HSE06+SOC gives Zn0.875Mg0.125S0.9375Te0.0625/AlP on AlP(110) (remark: this method failed a lab check: barrier for electrons) an E<sub>c</sub>(AlP) - E<sub>c</sub>(Zn<sub>0.875</sub>Mg<sub>0.125</sub>S<sub>0.9375</sub>Te<sub>0.0625</sub>) of -0.272 eV. HSE06+SOC predicts that the Ge/Zn<sub>0.9375</sub>Mg<sub>0.0625</sub>S<sub>0.1875</sub>Se<sub>0.8125</sub> interface, pseudomorphic on Ge(110) (remark: this method failed a lab check: barrier for electrons) has an E<sub>c</sub>(Zn<sub>0.9375</sub>Mg<sub>0.0625</sub>S<sub>0.1875</sub>Se<sub>0.8125</sub>) - E<sub>c</sub>(Ge) of 0.047 eV. r2SCAN with hybrid band edges predicts that a-Ti<sub>0.9</sub>Zn<sub>0.1</sub>O<sub>1.9</sub> deposited on GaN (remark: a learned potential made the glass) has a hole barrier height of 0.75 eV. r2SCAN with HSE06 band edges predicts that the CaGe–β-Ga<sub>2</sub>O<sub>3</sub>(100) interface (remark: this method failed its lab check) has an electron Schottky barrier of 0.02 eV and a hole Schottky barrier of 4.16 eV.